{"formula": "Si-rich a-SiN:H with 13 at.% H (Si52N56H16 model)", "case": "reaction Si-H + HCl → Si-Cl + H2 of one molecule with one Si-H bond, at one 1.5 Å bond picked for a low transition state and for a low product, with the attacked Si bonded to 1 H, 2 N and 1 Si, and the leaving H to 1 Si, at the transition state", "xc": "r2SCAN+rVV10", "remark": "the glass is a bond-switching model", "imaginary wavenumber with the rest of the glass held still [cm-1]": 284, "distance from the attacked Si to the leaving H [Å]": 1.99, "distance from the attacked Si to the molecule's Cl [Å]": 3.52, "distance from the molecule's Cl to the transferred H [Å]": 2.05, "distance from the leaving H to the transferred H [Å]": 0.80}
{"formula": "hydrogenated amorphous silicon carbonitride (SiCN:H) with 21% H (modelled as Si46N32C26H28)", "case": "reaction Si-N + H2 → Si-H + H-N of one molecule with one Si-N bond, at one 1.79 Å bond picked as typical, with the attacked Si bonded to 4 N, and the leaving N to 3 Si at angles of 115° and 124° to the bond, at the transition state", "xc": "r2SCAN+rVV10", "remark": "the glass is a bond-switching model", "imaginary wavenumber with the rest of the glass held still [cm-1]": 1128, "distance from the attacked Si to the leaving N [Å]": 2.10, "distance from the attacked Si to the molecule's attacking H [Å]": 1.71, "distance from the molecule's attacking H to the transferred H [Å]": 0.99, "distance from the leaving N to the transferred H [Å]": 1.28}